DFT results

4H-SiC, Ti atom occupying a Si lattice site paired with a F atom occupying a C lattice site, 4H polytype, charge 0, spin 1/2, on the hexagonal site of Si and the quasi-cubic site of C, about Cs symmetry, nucleus: C with 4 Si at 1.85 to 1.89 Å, 3.53 Å from the atom with the most spin, mean of 2 alike; HSE06; isotropic ¹³C hyperfine coupling a: 9.96 MHz; axial ¹³C hyperfine coupling b (A∥ = a + 2b): 1.93 MHz; net spin on the atom (in its Voronoi cell): 0.016 electrons; net s spin on the atom (in its PAW sphere): 0.002 electrons; net p spin on the atom (in its PAW sphere): 0.008 electrons
C (Fd-3m), Be on C's site next to N on C's site, charge 0, spin 1/2, about Cs symmetry, nucleus: C with 4 C at 1.49 to 1.55 Å, 1.49 Å from the atom with the most spin; PBEsol on HSE06 geometries; isotropic ¹³C hyperfine coupling a: -7.04 MHz; axial ¹³C hyperfine coupling b (A∥ = a + 2b): 1.79 MHz; net spin on the atom (in its Voronoi cell): 0.008 electrons